Calculated properties

At the GGA-PBEsol level, the (110) surface of TaWMo [I4mm] (9.0 Å film) shows an E_surf of 3.24 J/m².

According to GGA-PBEsol, Ag8OS3 [F-43m, No. 216] has a theoretical density of 5.824 g/cm³, an average nearest-neighbor distance of 2.202 Å, an a of 10.36 Å, an average distance d_avg from O to the 4 nearest atoms of 2.121 Å and an average distance d_avg from S to the 4 nearest atoms of 2.284 Å.

At the rSCAN level, Sb substituting for Bi (next to 2 La, 7 Li and 1 Y) in Li6LaYBi4 [P2/m] (1 in 8) (remark: doubtful: it includes the strain energy of another functional's geometry) shows a substitution energy E_sub of -0.47 eV.

According to GGA-PBEsol, C4SiSn3 [P-43m, No. 215] has a theoretical density of 6.261 g/cm³, an average nearest-neighbor distance of 2.018 Å, an a of 4.858 Å, an average distance d_avg from Si to the 4 nearest atoms of 1.928 Å and an average distance d_avg from Sn to the 4 nearest atoms of 2.168 Å.

At the GGA-PBEsol level, an aluminum-for-silicon substitution (6-fold site) in Ge3N8Si3 [Imm2, No. 44] (1/6 substitution) (remark: doubtful: the moment doesn't fit the electron count, so bands are partly filled on this k-mesh) shows a total magnetic moment per cell of 0.892 Bohr magnetons and a maximum local spin moment of 0.067 Bohr magnetons.

At the PBE+rVV10L level, Zr substituting for Ta in TiWTaC3 [I4mm] (1 in 5) (remark: doubtful: it includes the strain energy of another functional's geometry) shows a substitution energy E_sub of -0.28 eV.

At the rev-vdW-DF2 level, a sheet of HfTaSe4 [P2/m] (1 layer) (remark: doubtful: it includes the strain energy of another functional's geometry) shows an E_form of -0.95 eV/atom.

According to HSE06@PBE, the (0001) potassium antimonide surface [P6_3/mmc, No. 194] (16.0 Å thick) has a VBM depth below vacuum of 2.72 eV. Measurements on K3Sb (phase not stated) find an ionisation energy of 2.6 eV (film, effective photoemission threshold of photocathode).